Task: estimate the DFT-PBEsol result for the RhCo(11-20) surface in No. 166 (d_slab = 6.5 Å).
Answer: magnetic moment 1.20 Bohr magnetons per atom

Task: estimate the DFT-PBE result for a (100) surface slab of IrCo2Ni (~10 Å thick ({100} of the parent tetragonal lattice), outermost Co replaced by Pt).
Answer: magnetic moment 0.99 Bohr magnetons per atom

Q: What does DFT-PBEsol give for the Co2Pd(110) surface in No. 139 (d_slab = 7.4 Å)?
A: The magnetic moment is 1.31 Bohr magnetons per atom.

Task: estimate the DFT-PBEsol result for a (001) surface slab of indium (In) (ca. 7 Å thick, outermost indium exchanged for iron).
Answer: magnetic moment 1.27 Bohr magnetons per atom

Q: What does DFT-PBE give for iron (Fe) in No. 225?
A: The magnetic moment is 1.05 Bohr magnetons per atom.
Experiment gives Fe (bcc, Im-3m) a saturation moment per atom of 2.2 μB.

Q: What does DFT-PBE give for the ZrTiFe2H2(010) surface in No. 38 (d_slab = 6.0 Å)?
A: The magnetic moment is 0.25 Bohr magnetons per atom.

Q: What does DFT (r2SCAN) give for the (10-10) surface of HfMnGe in P-62m (22.6 Å film)?
A: The magnetic moment is 0.91 Bohr magnetons per atom.

Q: What does DFT-PBE give for the Ru2CoSn(110) surface in No. 225 (d_slab = 8.8 Å)?
A: The magnetic moment is 0.78 Bohr magnetons per atom.